Simulation summary

formula & space group & method & volume [Å³/atom] \\
\hline
Ga$_2$BeSiN$_4$ & I$\bar{4}$2m, #121 & LDA & 9.8 \\
intermetallic WAl$_4$ & I4/m, #87 & SOGGA & 15.0 \\